First-principles data

At the HSE06 with spin–orbit coupling level, the In0.1875Al0.8125As0.375Sb0.625/GaSb interface, (001) orientation, at the in-plane lattice constant of GaSb shows a conduction-band edge of GaSb above that of In0.1875Al0.8125As0.375Sb0.625 of -0.369 eV.
According to HSE06 with spin–orbit coupling, the In0.6875Al0.3125As/In0.4375Al0.5625As0.375P0.625 interface, (001) orientation, at the in-plane lattice constant of AlP0.4375Sb0.5625 has a conduction-band edge of In0.4375Al0.5625As0.375P0.625 above that of In0.6875Al0.3125As of 0.495 eV.